Computed values

At the rev-vdW-DF2 level, the band of the bend of SiH bonded to Ge and two Si (mixed with the wag of PH2 bonded to Ge; 3 modes per cell) at the reacting site after the step PH3(g) → PH2* + H* (at two bonded surface atoms (bare Ge and bare Ge)) on otherwise H-covered Si(110) (1.3 nm² cell) (remark: not checked against measurements; the product may have lower forms) shows an integrated IR absorption intensity per cell, polarised along the surface normal of 5.0 km/mol. At the DFT (PBEsol) level, the band of the Si-O stretch of OH bonded to Hf and Si (one mode per cell) at the reacting site before the step O-HfCl3* + H2Se → O-HfCl2(SeH)* + HCl (earlier: HfCl4 binds at O-H and loses Cl as HCl) on Q³ α-cristobalite SiO₂(101) surface (4.9 SiOH nm⁻²) (1.6 nm² cell) (remark: not checked against measurements; less sure, as it couples to atoms that were held; rough, from few k-points) shows an IR intensity per cell summed over both in-plane directions of 280 km/mol. According to rev-vdW-DF2, the band of the up-and-down vibration of H bonded to three Ru (one mode per cell) at the reacting site after the step NH2* → NH* + H* (earlier: NH2 is adsorbed alone) on bare Ru(0001) surface (1.0 nm² cell) (remark: not checked against measurements; the product may have lower forms) has an integrated IR absorption intensity per cell, polarised along the surface normal of 0.2 km/mol. At the DFT (PBEsol) level, the band of the scissor of NH2 bonded to Hf and N (mixed with the scissor of NH2 bonded to Hf and Si; one mode per cell) at the reacting site after the step N-HfCl3* + N2H4 → N-HfCl2(NHNH2)* + HCl (earlier: HfCl4 binds at N-H and loses Cl as HCl) on β-Si₃N₄(0001) with NH₂ and NH coverages of 6.0 and 6.0 nm⁻² (1.5 nm² cell) (remark: not checked against measurements; the product may have lower forms; rough, from few k-points) shows an IR intensity per cell summed over both in-plane directions of 16 km/mol. According to DFT (PBEsol), the band of the Al-N stretch of NH2 bonded to Al (one mode per cell) at the reacting site after the step N-H* + Hf(NEtMe)4 → N-Hf(NEtMe)3* + HNEtMe on (NH₂ + H)/AlN(10-10) at full coverage (one NH₂ atop each surface Al, one H atop each surface N) (0.9 nm² cell) (remark: not checked against measurements; the product may have lower forms; rough, from few k-points) has an IR intensity per cell summed over both in-plane directions of 12 km/mol. At the r2SCAN+rVV10 level, the band of the symmetric C-H stretch of CH3 bonded to Al (2 modes per cell) at the reacting site after the step O-H* + AlMe3 → O-AlMe2* + CH4 on amorphous InGaZnO4 with 6.9 OH per nm² (1.2 nm² cell) (remark: not checked against measurements; one small patch, and a learned potential made the glass; the product may have lower forms) shows an integrated IR absorption intensity per cell, polarised along the surface normal of 5.5 km/mol. According to DFT (PBEsol), the band of the Hf-N stretch of N bonded to two C and Hf (mixed with the N-C stretch of CH2 bonded to C and N; the lower in wavenumber of 2 such; one mode per cell) at the reacting site after the step Ge-H* + Hf(NEtMe)4 → Ge-Hf(NEtMe)3* + HNEtMe on hydrogen-terminated germanium (100)-(2×1) with one hydrogen atom at each end of every dimer (1.3 nm² cell) (remark: not checked against measurements; the product may have lower forms) has an integrated IR absorption intensity per cell, polarised along the surface normal of 0.0 km/mol. At the rev-vdW-DF2 level, the band of the antisymmetric C-H stretch of CH3 bonded to Pt (6 modes per cell) at the reacting site after the step Pt(MeCp)Me3 → C9H15Pt* + H* (Pt(MeCp)Me3 dissociates at a C-H bond of the ring's methyl) on bare Ir(111) surface (1.0 nm² cell) (remark: not checked against measurements; the product may have lower forms) shows an integrated IR absorption intensity per cell, polarised along the surface normal of 41 km/mol. At the rev-vdW-DF2 level, the band of the antisymmetric Al-O stretch of O bonded to three Al (mixed with the Al-O stretch of O bonded to Al and Mo; the higher in wavenumber of 2 such; one mode per cell) at the reacting site after the step MoO2Cl2 → MoOCl2* + O* on bare Al(111) surface (1.1 nm² cell) (remark: not checked against measurements; the product may have lower forms) shows an integrated IR absorption intensity per cell, polarised along the surface normal of 0.8 km/mol. At the r2SCAN+rVV10 level, the band of the antisymmetric W-F stretch of F bonded to Mo and W (mixed with the Mo-F stretch of F bonded to Mo and W; one mode per cell) at the reacting site after the step WF4* → WF3* + F* (earlier: WF6 dissociates at its bond to F, then the fragment gives F to the face) on bare Mo(110) (1.1 nm² cell) (remark: not checked against measurements; the product may have lower forms) shows an integrated IR absorption intensity per cell, polarised along the surface normal of 0.3 km/mol.